crystal; symmetry; theory; result; observed
Ni3Cr3V; P-6m2, hexagonal; DFT-r2SCAN; "density ρ 7.89 g/cm³; energy relative to competing phases 338 meV/atom; cohesive energy of the solid 3.95 eV per atom; DOS at EF 0.69 per eV per atom"; -
AlRh4FeSc2B2; Pmc2_1, orthorhombic; DFT-r2SCAN; "density ρ 7.82 g/cm³; energy relative to competing phases 82 meV/atom; cohesive energy of the solid 5.88 eV per atom; DOS at EF 0.30 per eV per atom"; -
PtGd3Sr6Ba3NaTe12; P1, triclinic; DFT-r2SCAN; "density ρ 5.46 g/cm³; energy relative to competing phases 96 meV/atom; cohesive energy of the solid 4.22 eV per atom"; -
RuInO4; P2/c, monoclinic; DFT-r2SCAN; "density ρ 6.65 g/cm³; energy relative to competing phases -2 meV/atom; cohesive energy of the solid 4.72 eV per atom"; -
AlPt4Sc; Pmn2_1, orthorhombic; DFT-r2SCAN; "density ρ 15.22 g/cm³; energy relative to competing phases 117 meV/atom; cohesive energy of the solid 6.07 eV per atom; DOS at EF 0.34 per eV per atom"; -
CoLa2Sb3; P4/nmm, tetragonal; r2SCAN+rVV10; "density ρ 6.88 g/cm³; energy relative to competing phases 137 meV/atom; cohesive energy of the solid 4.55 eV per atom; DOS at EF 0.49 per eV per atom"; -
SnTeO4; P2_1/c, monoclinic; r2SCAN+rVV10; "density ρ 6.51 g/cm³; energy relative to competing phases 67 meV/atom; cohesive energy of the solid 4.37 eV per atom"; -
VInO3; Ibca, orthorhombic; r2SCAN+U; "density ρ 6.04 g/cm³; energy relative to competing phases 41 meV/atom"; -
Ir2Si3; Pca21; DFT-r2SCAN; "density ρ 10.82 g/cm³; energy relative to competing phases 182 meV/atom; cohesive energy of the solid 6.15 eV per atom; DOS at EF 0.06 per eV per atom"; -
bismuth oxide; P4_2, tetragonal; DFT-r2SCAN; "density ρ 6.86 g/cm³; energy relative to competing phases 108 meV/atom; cohesive energy of the solid 3.79 eV per atom"; "Bi2O3 (P21/c): cohesive energy 1735.6 kJ/mol (298 K, enthalpy of atomisation at 298.15 K); Bi2O3 (α, P21/c): density 9.2 g/cm³ (directly measured density)"
SnCuOF7; P1, triclinic; r2SCAN+rVV10; "density ρ 4.54 g/cm³; cohesive energy of the solid 3.67 eV per atom; DOS at EF 0.357 per eV per atom"; -
BeSr2Ba2O5; P-1, triclinic; DFT-r2SCAN; "density ρ 5.46 g/cm³; energy relative to competing phases 50 meV/atom; cohesive energy of the solid 5.43 eV per atom"; -
PaInO4; P2/c, monoclinic; DFT-r2SCAN; "density ρ 8.83 g/cm³; energy relative to competing phases 7 meV/atom; cohesive energy of the solid 6.36 eV per atom"; -
GaInS3; Cmc2_1, orthorhombic; r2SCAN+rVV10; "density ρ 4.18 g/cm³; energy relative to competing phases -9 meV/atom; cohesive energy of the solid 3.77 eV per atom"; -
YCo3Ag3; P21/m; DFT-r2SCAN; "density ρ 8.61 g/cm³; energy relative to competing phases 69 meV/atom; cohesive energy of the solid 3.92 eV per atom; DOS at EF 0.56 per eV per atom"; -
AlPtZrLi; F-43m, cubic; DFT-r2SCAN; "density ρ 8.38 g/cm³; energy relative to competing phases -109 meV/atom; cohesive energy of the solid 5.09 eV per atom"; -
CuMoTe2S6; Pca21; r2SCAN+rVV10; "density ρ 4.77 g/cm³; energy relative to competing phases 93 meV/atom; cohesive energy of the solid 3.63 eV per atom; DOS at EF 0.25 per eV per atom"; -
Ni3BaSe4; P2_1/c, monoclinic; DFT-r2SCAN; "density ρ 5.99 g/cm³; energy relative to competing phases 36 meV/atom; cohesive energy of the solid 4.09 eV per atom; DOS at EF 0.46 per eV per atom"; -
Zn4PF5; I4/mcm; r2SCAN+rVV10; "density ρ 5.18 g/cm³; energy relative to competing phases 175 meV/atom; cohesive energy of the solid 3.32 eV per atom; DOS at EF 0.06 per eV per atom"; -
Bi2FeO5; P1; r2SCAN+U+rVV10; "density ρ 8.64 g/cm³; energy relative to competing phases 48 meV/atom"; -
Pt2O3; P2/m; DFT-r2SCAN; "density ρ 12.56 g/cm³; energy relative to competing phases 69 meV/atom; cohesive energy of the solid 4.50 eV per atom; DOS at EF 0.13 per eV per atom"; -
IrCrSi2; P2_1/m, monoclinic; DFT-r2SCAN; "density ρ 9.09 g/cm³; energy relative to competing phases 131 meV/atom; cohesive energy of the solid 5.40 eV per atom; DOS at EF 0.29 per eV per atom"; -
Bi4InCuBa4; P2_1, monoclinic; DFT-r2SCAN; "density ρ 6.70 g/cm³; energy relative to competing phases 33 meV/atom; cohesive energy of the solid 3.24 eV per atom; DOS at EF 0.02 per eV per atom"; -
Fe2AgNaS4; Pc, monoclinic; DFT-r2SCAN; "density ρ 3.45 g/cm³; energy relative to competing phases 26 meV/atom; cohesive energy of the solid 3.79 eV per atom"; -
RhMnLaSrO6; R3, rhombohedral; r2SCAN+U; "density ρ 6.78 g/cm³; energy relative to competing phases 25 meV/atom"; -
Zr2Nb4Mn12Ga9C9; C2/m; DFT-PBEsol; "density ρ 7.87 g/cm³; energy relative to competing phases -10 meV/atom; DOS at EF 0.70 per eV per atom"; -
BeMg2O3; Cmc2_1, orthorhombic; DFT-r2SCAN; "density ρ 3.00 g/cm³; energy relative to competing phases 109 meV/atom; cohesive energy of the solid 5.49 eV per atom"; -
Cu5FeO4; P-1; r2SCAN+U; "density ρ 5.27 g/cm³; energy relative to competing phases 58 meV/atom"; -
SnTa4; R-3m, rhombohedral; DFT-r2SCAN; "density ρ 15.01 g/cm³; cohesive energy of the solid 7.00 eV per atom; DOS at EF 0.742 per eV per atom"; -
yttrium carbodiimide; R-3c, rhombohedral; DFT-r2SCAN; "density ρ 2.77 g/cm³; energy relative to competing phases 7 meV/atom; cohesive energy of the solid 6.37 eV per atom"; -
Ca2BaO3; I4/mmm, tetragonal; DFT-r2SCAN; "density ρ 4.40 g/cm³; energy relative to competing phases 155 meV/atom; cohesive energy of the solid 5.37 eV per atom"; -
Tl2PoTe3; P-3m1, trigonal; r2SCAN+rVV10; "density ρ 8.05 g/cm³; energy relative to competing phases 1 meV/atom; cohesive energy of the solid 2.63 eV per atom; DOS at EF 0.07 per eV per atom"; -